Simulation summary

According to PBEsol ΔSCF on r2SCAN+rVV10 geometries, a surface Zn atom (bonded to 3 O, and to Cl of the adsorbate; 1.6 Å below the adsorbate-free surface's top heavy atom) beside intact adsorbed TiCl4 on bare non-crystalline InGaZnO₄ (adsorbate coverage of 0.86 per nm²) (remark: its lab check passed, but had no case like this; one small patch, and a learned potential made the glass; its calibration, in a metal, may not carry over) has an EB(Zn 2p3/2) (adsorbate-free surface E_vac = 0, calibrated to one experimental line) of 1027.48 eV.